DFT results

ZrTe₂ (R3̄m, #166) | HSE06+D3(BJ) | electronic density of states near the Fermi level (within about 0.2 eV): 0.203 states/eV per atom | mean Fermi speed: 5.896 10⁵ m/s
MoPt (Pmma), +1% uniaxial strain along [001] | DFT-r2SCAN | electronic density of states near the Fermi level (within about 0.2 eV): 0.644 states/eV per atom | mean Fermi speed: 4.083 10⁵ m/s | E(ε) − E(0): 1.792 meV/atom | longitudinal stress in uniaxial tension (+) or compression (−): 4.034 GPa
Ca₂AgGa (P4/mmm, #123) | DFT-PBEsol | electronic density of states near the Fermi level (within about 0.2 eV): 0.639 states/eV per atom | VRH shear modulus G: 22.59 GPa | Hill-averaged Young's modulus: 57.67 GPa | elastic stiffness coefficient c11: 84.25 GPa | elastic stiffness coefficient c12: 11.89 GPa | elastic stiffness coefficient c13: 32.59 GPa
Sr₂ScO₄ (I4/mmm, #139) | HSE12s (remark: doubtful: the average over energy may be far from the value at the Fermi level itself, and can even change the other way) | electronic density of states near the Fermi level (within about 0.2 eV): 0.778 states/eV per atom
TaAu₃ (P4/mmm, #123) | DFT-PBEsol | electronic density of states near the Fermi level (within about 0.2 eV): 0.529 states/eV per atom | mean Fermi speed: 6.672 10⁵ m/s | VRH shear modulus G: 49.39 GPa | Hill-averaged Young's modulus: 136.4 GPa | elastic stiffness coefficient c11: 249.8 GPa | elastic stiffness coefficient c12: 148.4 GPa
dhcp Pd (P63/mmc), -1.6% uniaxial strain along [11-20] | DFT (LDA) | electronic density of states near the Fermi level (within about 0.2 eV): 2.170 states/eV per atom | mean Fermi speed: 2.398 10⁵ m/s
MnNiPtAl (F4̄3m, #216) | MS0 | electronic density of states near the Fermi level (within about 0.2 eV): 0.675 states/eV per atom | mean Fermi speed: 4.328 10⁵ m/s | spin polarisation in the vicinity of the Fermi level: -53.41 % | maximum site-projected spin moment: 3.893 μ_B
BaSi₂ (C2/m, #12) | DFT-r2SCAN | electronic density of states near the Fermi level (within about 0.2 eV): 0.333 states/eV per atom | relative total energy (P3̄m1 phase taken as zero): 62.99 meV/atom